First-principles data

With PBEsol, we obtain for orthorhombic Zn$_{4}$Te$_{2}$SSe [Amm2, No. 38] an average distance from Te to its 4 nearest neighbors of 2.592 Å.
With r2SCAN, we obtain for monoclinic HgCd$_{2}$Mg$_{2}$TeSe$_{4}$(100) surface [C2, No. 5] (slab thickness = 19.4 Å) (remark: doubtful: the cells may differ in a second way, such as a distortion that only some of them made, so their differences needn't come from the stated change) a surface energy per unit area of 0.7 J/m^2.